Within r2SCAN, ScTa3 (#225) is found to have a magnetization M of 0.00 μB/atom.
ZnScN (#51) was studied in r2SCAN, where its magnetization M equals 0.00 μB/atom.
Cs40Na10CrAg9Bi20 (#2) was studied in r2SCAN (remark: the magnetic order is undecided), where its magnetization M equals 0.06 μB/atom.
Within PBEsol, δ-Ni2Al3 is found to have a magnetization M of 0.00 μB/atom.